Computed values

wurtzite-structure BeO with 8.33% of its cation sites occupied by Mg, stress-free, single Be44Mg4O48 special quasirandom structure, lowest-barrier path found without constraints for polarization reversal in 48 formula units; r2SCAN+rVV10 (remark: not checked against measurements); polarization reversal barrier 46.4 meV per formula unit